Computed values

Mn2Te2Se (C2/m, monoclinic) by r²SCAN+rVV10 => formation energy -0.57 eV/atom
Sc2RhIr11Sn2B2 (P4/mmm, tetragonal) by DFT (r2SCAN) => formation energy -0.52 eV/atom
Ca3La2N4 (P-3m1, trigonal) by DFT (r2SCAN) => formation energy -0.99 eV/atom
Fe2Rh (Cmmm) by DFT (r2SCAN) => formation energy -0.20 eV/atom
Mo4MnFe3Si4 (Pm, monoclinic) by DFT (r2SCAN) => formation energy -0.32 eV/atom
Mg2Si2AsP3 (C2) by hybrid DFT (HSE06) => formation energy -0.47 eV/atom
SrFe4V2O12 (R-3, rhombohedral) by r²SCAN+U => formation energy -2.17 eV/atom
Sr6Ge (P-31m, trigonal) by DFT (r2SCAN) => formation energy -0.17 eV/atom